1. AsNbO4 in P2_1, No. 4, Ge(As), 1 in 4: HSE06 a-axis lattice constant 5.820 Å, unit-cell edge length b 5.539 Å, unit-cell parameter c 7.029 Å, average nearest-neighbor distance at the 3-coordinate dopant site 1.769 Å, relative change in volume per atom 1.011 %
2. RhPt in R-3m, No. 166, (10-11) slab, 9.4 Å film: r2SCAN+SOC DOS within ~0.2 eV of E_F 1.625 states/eV per atom